## In2GaTe3 (space group C2/m)
AM05 results
DOS within ~0.4 eV of E_F: 0.429 states/eV per atom

## Sr3Pd6Sn3As2P (space group Fmm2)
DFT-r2SCAN results
DOS within ~0.4 eV of E_F: 0.432 states/eV per atom
excess enthalpy over a mechanical mixture of I4mm SrPd2SnP and I4mm SrPd2SnAs: -3.518 meV/atom

## Sr4CdInSn2 (space group Pmm2)
DFT-r2SCAN results
DOS within ~0.4 eV of E_F: 0.594 states/eV per atom

## IrSn (space group P-3m1), Al_Sn, sublattice concentration 1/18
r²SCAN+D3(BJ)+SOC results
DOS within ~0.4 eV of E_F: 0.438 states/eV per atom

## MoSi7C8 (space group P3m1)
HSE03 results
DOS within ~0.4 eV of E_F: 0.091 states/eV per atom

## Ti2GaC MAX phase, Ge_C, sublattice concentration 1/8
DFT-PBEsol results
DOS within ~0.4 eV of E_F: 0.427 states/eV per atom

## Sr8Pd5Au (space group I-4)
DFT-HSE06 results
DOS within ~0.4 eV of E_F: 0.422 states/eV per atom

## hexagonal pentaniobium trisilicide
HSE12s results
remark: doubtful: the average over energy may be far from the value at the Fermi level itself, and can even change the other way
DOS within ~0.4 eV of E_F: 0.538 states/eV per atom